Calculated properties

At the SevenNet-0 (machine-learned potential) level, alpha-GaBr₂ shows a mean atomic volume of 36.8 Å^3/atom.